Computed values

formula; symmetry; case; functional; formation energy [eV per atom]
ordered Li₃As₀.₅P₀.₅; #187; 1 + 1 superlattice; PET-OMat-S (machine-learned potential); -0.7